HfSiO4 [Pmn21], on the lattice of GeSiO4 by GGA-PBEsol -> mean distance to the nearest neighbour 1.796 Å, mean distance from the Hf site to its 6 nearest neighbours 1.966 Å
B3 aluminum phosphide, under uniaxial strain of +3% in the [001] direction, other dimensions fixed by GGA-PBEsol -> mean distance to the nearest neighbour 2.391 Å, shortest distance from P to its first shell of neighbours 2.391 Å, longest distance from P to its first shell of neighbours 2.391 Å
Ba2SrTi3O9 [Pmm2], +1.5% shear strain between [100] and [001] by GGA-PBE (remark: doubtful: the cells may differ in a second way, such as a distortion that only some of them made, so their differences needn't come from the stated change) -> mean distance to the nearest neighbour 2.059 Å, shortest distance from Sr to its first shell of neighbours 2.647 Å, longest distance from Sr to its first shell of neighbours 3.478 Å
LiScS2 [P3m1], +2% biaxial strain in the (0001) plane, other dimensions held by PBE+D3(BJ) -> mean distance to the nearest neighbour 2.409 Å, shortest distance from Sc to its first shell of neighbours 2.312 Å, longest distance from Sc to its first shell of neighbours 2.815 Å
LiAlW2O8 [P2, No. 3], (100) in-plane biaxial strain of -2.25%, no out-of-plane cell relaxation by GGA-PBE -> mean distance to the nearest neighbour 1.859 Å, shortest distance from O to its first shell of neighbours 1.807 Å, longest distance from O to its first shell of neighbours 2.050 Å
CrHf4NbN6 [P-3m1, No. 164], under uniaxial strain of +2.4% in the [0001] direction, other dimensions fixed by GGA-PBEsol -> mean distance to the nearest neighbour 2.201 Å, shortest distance from Nb to its first shell of neighbours 2.246 Å, longest distance from Nb to its first shell of neighbours 2.246 Å
beta-cristobalite silica [I-42d, No. 122], (001) in-plane biaxial strain of +1.5%, no out-of-plane cell relaxation by GGA-PBE -> mean distance to the nearest neighbour 1.626 Å, shortest distance from Si to its first shell of neighbours 1.626 Å, longest distance from Si to its first shell of neighbours 1.626 Å
ordered Mg2Sn0.5Si0.5O4 [P3m1, No. 156], same cell size and shape as Mg4GeSiO8 by GGA-PBEsol -> mean distance to the nearest neighbour 1.843 Å, mean distance from the Sn site to its 4 nearest neighbours 1.945 Å
AgGaSSe [P3m1, No. 156], same cell size and shape as InGaSSe by PBE+D3(BJ) -> mean distance to the nearest neighbour 2.449 Å, mean distance from the Ag site to its 4 nearest neighbours 2.462 Å
VWSe2Te2 [P3m1, No. 156], same cell size and shape as NbWSe2Te2 by PBE+D3(BJ) -> mean distance to the nearest neighbour 2.601 Å, mean distance from the V site to its 6 nearest neighbours 2.630 Å
Co2NiGe6 [P-3m1, No. 164], same cell size and shape as Co2NiSi6 by GGA-PBE -> mean distance to the nearest neighbour 2.311 Å, mean distance from the Ge site to its first shell of neighbours 2.446 Å
MnCl2 (manganese(II) chloride) [P-3m1, No. 164], same cell size and shape as NiCl2 by rev-vdW-DF2 -> mean distance to the nearest neighbour 2.471 Å, mean distance from the Mn site to its 6 nearest neighbours 2.471 Å
ordered PbZr0.5Ti0.5O3 [P4/mmm, No. 123], same cell size and shape as Ca2ZrTiO6 by GGA-PBE -> mean distance to the nearest neighbour 2.132 Å, mean distance from the Pb site to its 12 nearest neighbours 2.844 Å
h-BN [P63/mmc], -2.4% uniaxial strain along [0001], other dimensions held by rev-vdW-DF2 -> mean distance to the nearest neighbour 1.449 Å, shortest distance from N to its first shell of neighbours 1.449 Å, longest distance from N to its first shell of neighbours 1.449 Å
Ge2SbAlS5, 2D form, in-plane ε_xx = ε_yy = -1.6% by GGA-PBEsol -> mean distance to the nearest neighbour 2.559 Å, height between the outermost atoms 12.44 Å, shortest distance from S to its first shell of neighbours 2.356 Å, longest distance from S to its first shell of neighbours 2.845 Å
WVTe4, 2D form by GGA-PBEsol -> mean distance to the nearest neighbour 2.670 Å, height between the outermost atoms 3.661 Å, lattice constant a 3.489 Å, lattice constant b 6.059 Å, mean distance from the V site to its 6 nearest neighbours 2.669 Å
AlB7N8 [Cm, No. 8], (001) in-plane biaxial strain of +3%, no out-of-plane cell relaxation by GGA-PBE -> mean distance to the nearest neighbour 1.594 Å, shortest distance from Al to its first shell of neighbours 1.805 Å, longest distance from Al to its first shell of neighbours 1.846 Å
HfZrTi2S8 [Cmm2], +2% biaxial strain in the (001) plane, other dimensions held by GGA-PBE -> mean distance to the nearest neighbour 2.407 Å, shortest distance from S to its first shell of neighbours 2.324 Å, longest distance from S to its first shell of neighbours 2.659 Å
MoReS3Se [P3m1], -3% biaxial strain in the (0001) plane, other dimensions held by PBE+D3(BJ) -> mean distance to the nearest neighbour 2.405 Å, shortest distance from Mo to its first shell of neighbours 2.377 Å, longest distance from Mo to its first shell of neighbours 2.378 Å
W2ReMoO8, 2D form, in-plane ε_xx = ε_yy = -0.75% by GGA-PBEsol -> mean distance to the nearest neighbour 2.018 Å, height between the outermost atoms 2.450 Å, shortest distance from O to its first shell of neighbours 2.015 Å, longest distance from O to its first shell of neighbours 2.041 Å
PtS2 (platinum disulfide), 2D form, same cell size and shape as PtSe2 by GGA-PBE -> mean distance to the nearest neighbour 2.444 Å, height between the outermost atoms 2.278 Å, mean distance from the S site to its 3 nearest neighbours 2.444 Å
NbMoPt4Si6 [Pm, No. 6], under uniaxial strain of -1.5% in the [010] direction, other dimensions fixed by GGA-PBEsol -> mean distance to the nearest neighbour 2.435 Å, shortest distance from Si to its first shell of neighbours 2.389 Å, longest distance from Si to its first shell of neighbours 2.701 Å
Mg4As2Te [P4/mmm, No. 123], same cell size and shape as Mg4As2Se by GGA-PBEsol -> mean distance to the nearest neighbour 2.681 Å, mean distance from the Te site to its 6 nearest neighbours 2.704 Å
ordered In0.25Ga0.75Te0.5Se0.5 [P3m1, No. 156], (0001) in-plane biaxial strain of -2.4%, no out-of-plane cell relaxation by PBE+D3(BJ) -> mean distance to the nearest neighbour 2.560 Å, shortest distance from In to its first shell of neighbours 2.598 Å, longest distance from In to its first shell of neighbours 2.630 Å